Computed values

Formula	Case	Theory	Al-O Wiberg bond order (bond to the leaving group)	Intrinsic atomic orbital charge on the central Al [e]	Intrinsic atomic orbital charge on the leaving O [e]	HOMO energy [eV]	LUMO energy (may be a diffuse state) [eV]
AlF<sub>2</sub>(H<sub>2</sub>O)-OAl(OH)<sub>2</sub>(H<sub>2</sub>O)(aq)	bond at the dash intact, prior to any attack	ωB97M-V/SMD//B3LYP-D4	0.43	1.68	-0.90	-11.103	0.405